Task: estimate the DFT (PBE) result for MgHg2N2 in P-3m1.
Answer: mean atomic volume 15 Å^3/atom

Task: estimate the DFT (PBEsol) result for NbSiC2 in Pm, no. 6 (+3.6% equibiaxial strain in (001)).
Answer: mean atomic volume 12 Å^3/atom

Task: estimate the DFT (PBEsol) result for Lu4CoSn8 in Pmm2 (-0.5% biaxial strain in the (001) plane).
Answer: calculated energy gap 0.0 eV

Q: What does r2SCAN+rVV10 give for HgSiN2 in Pna2_1, no. 33 (P = 2.5 GPa) (remark: doubtful: it includes the strain energy of another functional's geometry)?
A: The H − H(I-42d) is 6.56 meV/atom.

Task: estimate the DFT (PBEsol) result for CoNi6Cu in P4/mmm, no. 123 (-1.6% uniaxial strain parallel to [001]).
Answer: length of lattice vector a 3.495 Å, c lattice constant 6.837 Å, mass per unit volume 9.439 g cm⁻³, average distance from each atom to its closest neighbor 2.435 Å, shortest Cu–X distance (X in the first shell) 2.463 Å and first-shell Cu bond distance (max.) 2.471 Å

Task: estimate the PET-OMat-S (machine-learned potential) result for L10 NiPd.
Answer: E_form 0.0 eV atom⁻¹

Task: estimate the DFT (PBEsol) result for FeScO3 in R32 (on the lattice of FeAlO3).
Answer: magnetic moment 0.2 μB per atom

Task: estimate the hybrid DFT (HSE06) result for Al4As3P in P-43m, no. 215.
Answer: calculated min. direct gap 2.063 eV

Task: estimate the AM05 result for Ba8Sb2AsP in Amm2, no. 38.
Answer: mean atomic volume 39 Å^3/atom

Task: estimate the CHGNet 0.3.0 (machine-learned potential) result for SiO2 in I4_1/amd, no. 141.
Answer: E − E(P3221) 257.1 meV/atom

Q: What does DFT (PBEsol) give for ZrTiN2 in P4/mmm, no. 123 (-1.5% uniaxial strain parallel to [001])?
A: The DOS within ~0.2 eV of E_F is 0.414 states/eV per atom and the mean magnitude of the group velocity on the Fermi surface is 7.386 10⁵ m/s.

In the lab, (In0.25Ga0.75)2O3 (alloy) shows a band gap of 4.55 eV (PLD film).
Q: What does HSE06@PBE give for InGa3O6 in R-3 (R-3 order with 50% unlike pairs)?
A: The calculated energy gap is 3.7 eV.